Within r2SCAN+D3(BJ), the Mg3RuC4 (100) surface in Immm, No. 71 (3.4 Å thin film) is found to have a surface formation energy of 1.45 J/m².

Within DFT-PBEsol, the neutral Ag vacancy in scheelite-type AgReO4 (24-atom supercell, referenced to the pure elements) is found to have a formation enthalpy of 1.23 eV.